formula; symmetry; system; theory; μ₀H_c(0 K) [mT]
moncheite (PtTe2); -; -; derived from Eliashberg theory (on r²SCAN's linear response, with PBEsol's spin-orbit correction); 0
La5SbTe4; I4/m, #87; spin-orbit: if heavy; derived from Eliashberg theory (on r²SCAN's linear response, with PBEsol's spin-orbit correction); 0
WSi; P4/nmm, #129; -; derived from Eliashberg theory (on r²SCAN's linear response, with PBEsol's spin-orbit correction); 0
CaRhBi; Pnma; -; derived from Eliashberg theory (on r²SCAN's linear response, with PBEsol's spin-orbit correction); 2
Sc5Sb4Se; Immm; -; Eliashberg theory (on r²SCAN's linear response, with PBEsol's spin-orbit correction); 0
ThB2C; R-3m, #166; -; derived from Eliashberg theory (on r²SCAN's linear response, with PBEsol's spin-orbit correction); 0
Nb2Hf2C3; R-3m, #166; spin-orbit: if heavy; derived from Eliashberg theory (on r²SCAN's linear response, with PBEsol's spin-orbit correction); 0